1. orthorhombic CsMnIrH6 in P2_12_12_1: r2SCAN meta-GGA maximum on-site magnetic moment 3.88 μB, net magnetization 0.00 T, energy gain of the FM state over the most stable alternative spin configuration -22 meV per magnetic atom
2. monoclinic CoFe4F15 in P2_1/m: r²SCAN+U maximum on-site magnetic moment 4.08 μB, net magnetization 0.00 T, energy gain of the FM state over the most stable alternative spin configuration -121.2 meV per magnetic atom
3. monoclinic Bi2IrVTe6 in Pc: r²SCAN+rVV10 maximum on-site magnetic moment 2.06 μB, net magnetization 0.00 T, energy gain of the FM state over the most stable alternative spin configuration -3 meV per magnetic atom
4. tetragonal Sc2MnB2 in P4/mbm: r2SCAN meta-GGA maximum on-site magnetic moment 3.48 μB, net magnetization 0.00 T, magnitude of the spin polarisation of the Fermi-level density of states 0.00 %, energy gain of the FM state over the most stable alternative spin configuration -50 meV per magnetic atom
5. orthorhombic MoMnGe in Pnma: r2SCAN meta-GGA maximum on-site magnetic moment 3.26 μB, net magnetization 0.00 T, magnitude of the spin polarisation of the Fermi-level density of states 0.00 %, energy gain of the FM state over the most stable alternative spin configuration -112 meV per magnetic atom
6. Co3AuO6 in C2/m: r²SCAN+U maximum on-site magnetic moment 1.10 μB, net magnetization 0.00 T, energy gain of the FM state over the most stable alternative spin configuration -16 meV per magnetic atom
7. monoclinic CaTiP2O6 in P2_1: r²SCAN+U (remark: the magnetic order is undecided) maximum on-site magnetic moment 0.70 μB, net magnetization 0.05 T, energy gain of the FM state over the most stable alternative spin configuration -1 meV per magnetic atom
8. Cr2InAs3 in P1: r²SCAN+rVV10 (remark: the magnetic order is undecided) maximum on-site magnetic moment 2.95 μB, net magnetization 0.00 T, magnitude of the spin polarisation of the Fermi-level density of states 20 %, energy gain of the FM state over the most stable alternative spin configuration -28 meV per magnetic atom
9. CuCoCr2Te6 in R3m: r²SCAN+rVV10 (remark: the magnetic order is undecided) maximum on-site magnetic moment 3.13 μB, net magnetization 0.29 T, magnitude of the spin polarisation of the Fermi-level density of states 37 %, energy gain of the FM state over the most stable alternative spin configuration 0.0 meV per magnetic atom
10. triclinic Cu2MoO5 in P-1: r2SCAN meta-GGA maximum on-site magnetic moment 0.64 μB, net magnetization 0.00 T, energy gain of the FM state over the most stable alternative spin configuration -46.9 meV per magnetic atom
11. orthorhombic lithium nitridoferrate(III) in Ibam: HSE06 hybrid DFT maximum on-site magnetic moment 3.38 μB, net magnetization 0.00 T
12. cubic Fe3Pt in Pm-3n: r2SCAN meta-GGA maximum on-site magnetic moment 3.05 μB, net magnetization 2.06 T, magnitude of the spin polarisation of the Fermi-level density of states 50 %, energy gain of the FM state over the most stable alternative spin configuration 243 meV per magnetic atom [observed: Fe3Pt (Cu3Au (L1_2) type, ordered, Pm-3m): saturation moment per atom = 2.2 μB (extrapolated to 0 K, magnetization); Fe3Pt (ordered fcc, Pm-3m): ordered moment = 2.7 μB (for Fe)]